Simulation summary

Sn2AsBr [Amm2] | LDA | ΔEf: -0.27 eV atom⁻¹
CdZnSnO₄ [Pmma] | MACE-MPA-0+D3(BJ) (machine-learned potential) | ΔEf: -1.62 eV atom⁻¹
TaIrV [Pnma] | PET-OMat-S (machine-learned potential) | ΔEf: -0.25 eV atom⁻¹
Ge₂S₃Te [R-3m] | SevenNet-l3i5 (machine-learned potential) | ΔEf: -0.10 eV atom⁻¹
WMoS₂Te₂ [P-6m2] | rev-vdW-DF2 | ΔEf: -0.51 eV atom⁻¹
Au₆CTe [P-6m2] | TPSS (remark: doubtful: it includes the strain energy of another functional's geometry) | ΔEf: 0.81 eV atom⁻¹
Cs₂NaF₃ [P-3m1] | PET-MAD-S 1.6 (machine-learned potential) | ΔEf: -2.80 eV atom⁻¹
Ga₂NP [P3m1] | PET-MAD-S 1.6 (machine-learned potential) | ΔEf: -0.33 eV atom⁻¹
LuSi2NbO8 [I-4m2] | MACE-MPA-0+D3(BJ) (machine-learned potential) | ΔEf: -3.12 eV atom⁻¹
Cu2BiBr [P-6m2] | PBE (remark: doubtful) | ΔEf: 0.08 eV atom⁻¹
InSc₃O₆ [Cm] | PBEsol | ΔEf: -3.08 eV atom⁻¹
MnFeCo₆Si₈ [R3] | SevenNet-l3i5 (machine-learned potential) | ΔEf: -0.59 eV atom⁻¹
VPtSi [F-43m] | PBEsol | ΔEf: -0.47 eV atom⁻¹
CoNi3Ge2Si2 [Pm] | MACE-MPA-0 (machine-learned potential) | ΔEf: -0.41 eV atom⁻¹
CaZnSSe [P3m1] | PBE | ΔEf: -1.26 eV atom⁻¹
In3GaPSb3 [Pmm2] | SCAN (remark: doubtful: it includes the strain energy of another functional's geometry) | ΔEf: -0.15 eV atom⁻¹
TaTi₂C₂N [P-3m1] | PBEsol | ΔEf: -1.21 eV atom⁻¹
hafnium zirconate [R-3m] | PBE (remark: doubtful: it includes the strain energy of another functional's geometry) | ΔEf: -3.42 eV atom⁻¹
Ge₇C [Amm2] | PW91 | ΔEf: 0.32 eV atom⁻¹
SnTi₂N₂O [I4mm] | LAK (remark: doubtful: it includes the strain energy of another functional's geometry) | ΔEf: -1.26 eV atom⁻¹
Hg₄SSeTe₂ [Pm] | revPBE+D3(BJ) | ΔEf: -0.07 eV atom⁻¹
BiRuAl₂O₆ [R3] | SCAN (remark: doubtful: it includes the strain energy of another functional's geometry) | ΔEf: -2.09 eV atom⁻¹
HfWO5 [Pmn21] | r2SCAN (remark: doubtful: it includes the strain energy of another functional's geometry) | ΔEf: -2.86 eV atom⁻¹
InGaP₂ [Cm] | LDA | ΔEf: -0.29 eV atom⁻¹